Task: estimate the B2GP-PLYP-D3(BJ)//ωB97X-D3(BJ) result for the Ti + O dissociation channel of the isolated TiO molecule (remark: not checked against measurements; a ground state's spin is unsure).
Answer: bond dissociation energy at 0 K 6.85 eV

Task: estimate the B2GP-PLYP-D3(BJ)//ωB97X-D3(BJ) result for the gas-phase bond fission of WO2Br2 yielding WO2Br + Br (remark: not checked against measurements).
Answer: bond dissociation energy at 0 K 4.16 eV

Q: What does CCSD(T)//ωB97X-D3(BJ) give for the gas-phase dissociation Zr(OH)3 → Zr(OH)2 + OH (remark: not checked against measurements; a ground state's spin is unsure)?
A: The bond dissociation energy at 0 K is 5.79 eV.

Task: estimate the B2GP-PLYP-D3(BJ)//ωB97X-D3(BJ) result for the gas-phase dissociation GaH2(OiPr) → GaH(OiPr) + H (remark: not checked against measurements).
Answer: bond dissociation energy at 0 K 3.31 eV

Q: What does B2GP-PLYP-D3(BJ)//ωB97X-D3(BJ) give for the gas-phase dissociation CF3CH2OH → CF3 + CH2OH (parent molecule: 2,2,2-trifluoroethanol) (remark: not checked against measurements)?
A: The bond dissociation energy at 0 K is 3.96 eV.

Task: estimate the PBE0-D3(BJ)//ωB97X-D3(BJ) result for the gas-phase dissociation Ta(NEt)H3 → Ta(NEt)H2 + H (remark: not checked against measurements).
Answer: bond dissociation energy at 0 K 3.29 eV

Task: estimate the ωB97M-V//ωB97X-D3(BJ) result for the gas-phase bond fission of InH2Br yielding InH2 + Br (remark: not checked against measurements).
Answer: bond dissociation energy at 0 K 3.62 eV

Task: estimate the CCSD(T)//ωB97X-D3(BJ) result for the gas-phase bond fission of SiF2BrI yielding SiFBrI + F (remark: not checked against measurements).
Answer: bond dissociation energy at 0 K 6.59 eV

Task: estimate the CCSD(T)//ωB97X-D3(BJ) result for the loss of H2O from BCl(OH2) to give BCl in the gas phase (remark: not checked against measurements).
Answer: bond dissociation energy at 0 K 0.09 eV

Task: estimate the PBE0-D3(BJ)//ωB97X-D3(BJ) result for the gas-phase dissociation CHClI2 → CClI2 + H (remark: not checked against measurements).
Answer: bond dissociation energy at 0 K 3.70 eV

Task: estimate the ωB97M-V//ωB97X-D3(BJ) result for the Co + S dissociation channel of the isolated CoS molecule (remark: not checked against measurements).
Answer: bond dissociation energy at 0 K 3.64 eV

Q: What does CCSD(T)//ωB97X-D3(BJ) give for the gas-phase dissociation Se2 → Se + Se (parent molecule: diselenium) (remark: not checked against measurements)?
A: The bond dissociation energy at 0 K is 3.20 eV.

Q: What does ωB97M-V//ωB97X-D3(BJ) give for the gas-phase bond fission of NOI yielding NI + O (remark: not checked against measurements)?
A: The bond dissociation energy at 0 K is 5.43 eV.

Q: What does B2GP-PLYP-D3(BJ)//ωB97X-D3(BJ) give for the gas-phase dissociation ZnMe(StBu) → ZnMe + StBu (remark: not checked against measurements)?
A: The bond dissociation energy at 0 K is 3.47 eV.

Q: What does r2SCAN-D4//ωB97X-D3(BJ) give for the B + O dissociation channel of the isolated BO molecule (remark: not checked against measurements)?
A: The bond dissociation energy at 0 K is 8.58 eV.

Task: estimate the r2SCAN-D4//ωB97X-D3(BJ) result for the gas-phase bond fission of SFCl yielding SCl + F (remark: not checked against measurements).
Answer: bond dissociation energy at 0 K 3.50 eV

Q: What does B2GP-PLYP-D3(BJ)//ωB97X-D3(BJ) give for the gas-phase bond fission of Co(O)H yielding CoH + O (remark: not checked against measurements; spin-contaminated; an electronic state is unsure)?
A: The bond dissociation energy at 0 K is 4.63 eV.

Q: What does r2SCAN-D4//ωB97X-D3(BJ) give for the gas-phase dissociation GaMe2(NMe2) → GaMe(NMe2) + CH3 (remark: not checked against measurements)?
A: The bond dissociation energy at 0 K is 3.02 eV.

Task: estimate the B2GP-PLYP-D3(BJ)//ωB97X-D3(BJ) result for the gas-phase dissociation InCl(NMe2) → In(NMe2) + Cl (remark: not checked against measurements).
Answer: bond dissociation energy at 0 K 2.36 eV

Q: What does CCSD(T)//ωB97X-D3(BJ) give for the gas-phase dissociation Ti(OiPr) → Ti + OiPr (remark: not checked against measurements; a ground state's spin is unsure)?
A: The bond dissociation energy at 0 K is 4.00 eV.

Task: estimate the PBE0-D3(BJ)//ωB97X-D3(BJ) result for the gas-phase bond fission of TaOCl3 yielding TaCl3 + O (remark: not checked against measurements; a ground state's spin is unsure).
Answer: bond dissociation energy at 0 K 7.99 eV

Task: estimate the r2SCAN-D4//ωB97X-D3(BJ) result for the gas-phase dissociation RuClBr → RuBr + Cl (remark: not checked against measurements).
Answer: bond dissociation energy at 0 K 4.14 eV

Task: estimate the B2GP-PLYP-D3(BJ)//ωB97X-D3(BJ) result for the loss of NH2 from TaCl(NH2) to give TaCl in the gas phase (remark: not checked against measurements; a ground state's spin is unsure; spin-contaminated).
Answer: bond dissociation energy at 0 K 4.67 eV

Q: What does CCSD(T)//ωB97X-D3(BJ) give for the gas-phase dissociation AlMe → Al + CH3 (remark: not checked against measurements)?
A: The bond dissociation energy at 0 K is 3.04 eV.

Q: What does PBE0-D3(BJ)//ωB97X-D3(BJ) give for the gas-phase bond fission of CF3CF2CH3 yielding CH3CF2CF2 + F (parent molecule: 1,1,1,2,2-pentafluoropropane) (remark: not checked against measurements)?
A: The bond dissociation energy at 0 K is 5.22 eV.

Task: estimate the B2GP-PLYP-D3(BJ)//ωB97X-D3(BJ) result for the gas-phase dissociation Si(NMe2)(OMe) → Si(NMe2) + OCH3 (remark: not checked against measurements).
Answer: bond dissociation energy at 0 K 4.56 eV

Task: estimate the B2GP-PLYP-D3(BJ)//ωB97X-D3(BJ) result for the gas-phase bond fission of WCl5 yielding WCl4 + Cl (remark: not checked against measurements).
Answer: bond dissociation energy at 0 K 2.87 eV

Task: estimate the CCSD(T)//ωB97X-D3(BJ) result for the gas-phase dissociation Al(vinyl)2 → Al(vinyl) + C2H3 (remark: not checked against measurements).
Answer: bond dissociation energy at 0 K 2.21 eV

Q: What does PBE0-D3(BJ)//ωB97X-D3(BJ) give for the gas-phase dissociation HfHF3 → HfHF2 + F (remark: not checked against measurements)?
A: The bond dissociation energy at 0 K is 6.97 eV.

Task: estimate the CCSD(T)//ωB97X-D3(BJ) result for the gas-phase dissociation Mo(CO)2(CNMe) → Mo(CO)(CNMe) + CO (CNMe: methyl isocyanide) (remark: not checked against measurements; some of this molecule's thresholds have a large triples correction; a ground state's spin is unsure).
Answer: bond dissociation energy at 0 K 2.50 eV

Q: What does B2GP-PLYP-D3(BJ)//ωB97X-D3(BJ) give for the gas-phase bond fission of InCl2(NH2) yielding InCl(NH2) + Cl (remark: not checked against measurements)?
A: The bond dissociation energy at 0 K is 3.79 eV.

Task: estimate the ωB97M-V//ωB97X-D3(BJ) result for the gas-phase dissociation dmap → (CH3)2NCH2CHCH3 + O (parent molecule: 1-dimethylamino-2-propoxyl radical) (remark: not checked against measurements).
Answer: bond dissociation energy at 0 K 4.07 eV